Computed values

Task: estimate the PBEsol result for the band of the rock of CH3 bonded to Si (the lower in wavenumber of 2 such; one mode per cell) at the reacting site after the step O-H* + SiMe3(NEt2) → O-SiMe2(NEt2)* + CH4 on OH-terminated α-cristobalite SiO2(101) with 4.9 single Si-OH groups per nm² (1.6 nm² cell) (remark: not checked against measurements; the product may have lower forms; rough, from few k-points).
Answer: IR intensity per cell summed over both in-plane directions 13 km/mol